Calculated properties

## GeSi in Pmm2
rSCAN results
calculated energy gap: 0.68 eV
experiment: Si0.5Ge0.5 (alloy, amorphous): optical gap = 1.45 eV (film, hydrogenated a-Si,Ge:H, about 50 at.% Ge, glow discharge, Tauc plot)

## GeNiPdSi in Pm, -2% biaxial strain in the (100) plane
PBEsol results
calculated energy gap: 0.00 eV

## PbSi7 in Pm
WC results
calculated energy gap: 0.00 eV

## AlC2Ta3 MAX phase
TPSS results
calculated energy gap: 0.00 eV